PBE0-D3(BJ)//ωB97X-D3(BJ) predicts that the gas-phase dissociative ionization e⁻ + YCp2(SiH3) → YCp(SiH3) + Cp⁺ + 2 e⁻ (remark: not checked against measurements) has a thermochemical threshold at 0 K of 12.87 eV.

B2GP-PLYP-D3(BJ)//ωB97X-D3(BJ) gives the gas-phase dissociative ionization e⁻ + Co(EtCp)(OH) → Co(EtCp)⁺ + OH + 2 e⁻ (remark: not checked against measurements) a thermochemical threshold at 0 K of 10.79 eV.

CCSD(T)//ωB97X-D3(BJ) gives the NiPr$_2$⁺ (rearranged structure) + MgH⁻ ion-pair channel of electron collisions with MgH(NiPr$_2$) in the gas phase (remark: not checked against measurements) a thermochemical threshold at 0 K of 7.03 eV.

PBE0-D3(BJ)//ωB97X-D3(BJ) predicts that the gas-phase ion-pair formation e⁻ + BH(tBu)2 → B(tBu)2⁺ + H⁻ + e⁻ (remark: not checked against measurements) has a thermochemical threshold at 0 K of 9.11 eV.

r2SCAN-D4//ωB97X-D3(BJ) predicts that the gas-phase dissociative ionization e⁻ + MnCp(CO)(CNMe) → MnCp(CNMe)⁺ + CO + 2 e⁻ (CNMe: methyl isocyanide) (remark: not checked against measurements; a ground state's spin is unsure) has a thermochemical threshold at 0 K of 6.88 eV.

r2SCAN-D4//ωB97X-D3(BJ) predicts that the gas-phase ion-pair formation e⁻ + Ge(dmae)2 → Ge(dmae)⁺ + dmae⁻ + e⁻ (dmae: 2-dimethylaminoethoxo) (remark: not checked against measurements) has a thermochemical threshold at 0 K of 7.60 eV.

CCSD(T)//ωB97X-D3(BJ) predicts that the gas-phase dissociative ionization e⁻ + WCp(CO) → WCp + CO⁺ + 2 e⁻ (remark: not checked against measurements; a ground state's spin is unsure; a structure keeps a stray imaginary mode) has a thermochemical threshold at 0 K of 16.19 eV.

B2GP-PLYP-D3(BJ)//ωB97X-D3(BJ) gives the gas-phase dissociative ionization e⁻ + NbF4(OiPr) → NbF3(OiPr) + F⁺ + 2 e⁻ (remark: not checked against measurements) a thermochemical threshold at 0 K of 22.81 eV.

CCSD(T)//ωB97X-D3(BJ) predicts that the gas-phase dissociative electron attachment e⁻ + BF3(PMe3) → BF2(PMe3) + F⁻ (remark: not checked against measurements) has a thermochemical threshold at 0 K of 3.64 eV.

PBE0-D3(BJ)//ωB97X-D3(BJ) predicts that the gas-phase dissociative electron attachment e⁻ + Mo(vtms)(CO)5 → Mo(CO)5⁻ + SiMe3(vinyl) (vtms: vinyltrimethylsilane) (remark: not checked against measurements) has a thermochemical threshold at 0 K of -0.76 eV.

r2SCAN-D4//ωB97X-D3(BJ) gives the gas-phase dissociative ionization e⁻ + GaCl2(SMe) → GaCl2 + SMe⁺ (rearranged) + 2 e⁻ (remark: not checked against measurements) a thermochemical threshold at 0 K of 11.14 eV.

PBE0-D3(BJ)//ωB97X-D3(BJ) gives the gas-phase dissociative ionization e⁻ + LaCl3(NMe3) → LaCl3⁺ + NMe3 + 2 e⁻ (remark: not checked against measurements) a thermochemical threshold at 0 K of 11.42 eV.

B2GP-PLYP-D3(BJ)//ωB97X-D3(BJ) gives dissociative electron ionisation of an isolated NbCl$_5$(C$_2$H$_4$) molecule giving neutral NbCl$_4$(C$_2$H$_4$), Cl⁺ and 2 outgoing electrons (remark: not checked against measurements) a thermochemical threshold at 0 K of 15.86 eV.

r2SCAN-D4//ωB97X-D3(BJ) gives the gas-phase ion-pair formation e⁻ + La(SiMe3)Cl2 → LaCl2⁻ + SiMe3⁺ + e⁻ (remark: not checked against measurements) a thermochemical threshold at 0 K of 7.24 eV.

B2GP-PLYP-D3(BJ)//ωB97X-D3(BJ) predicts that the gas-phase dissociative ionization e⁻ + SeMe(NiPr2) → SeMe⁺ + NiPr2 + 2 e⁻ (remark: not checked against measurements) has a thermochemical threshold at 0 K of 10.78 eV.

CCSD(T)//ωB97X-D3(BJ) predicts that the gas-phase dissociative ionization e⁻ + GeMe3(SMe) → GeMe3 + SMe⁺ (rearranged) + 2 e⁻ (remark: not checked against measurements) has a thermochemical threshold at 0 K of 11.31 eV.